{"formula": "TiPdNiAu", "case": "(100) film, about 8 Å thick, with Ag for the outermost Au", "xc": "r²SCAN", "spin polarization ratio near the Fermi energy [%]": 9.26, "highest spin magnetic moment among all atomic sites [μB]": 0.582}
{"formula": "Ti2Ni-type Hf2Rh", "case": "neutral hafnium on the rhodium site (HfRh), 24-atom cell, Rh-rich", "xc": "HSE06", "remark": "doubtful: it includes the strain energy of another functional's geometry", "defect formation enthalpy ΔHf [eV]": 3.67}
{"formula": "NbZn5Zr4", "sg": "P4/mmm, no. 123", "case": "neutral zinc vacancy (VZn) (site 1 of 3), 40-atom cell, from the pure elements", "xc": "PBEsol", "defect formation enthalpy ΔHf [eV]": 1.80}
{"formula": "CoLa2Ru3", "sg": "R-3m, no. 166", "case": "neutral oxygen in an interstitial position (O_{i}), 24-atom cell, from the pure elements", "xc": "PBEsol", "defect formation enthalpy ΔHf [eV]": -2.21}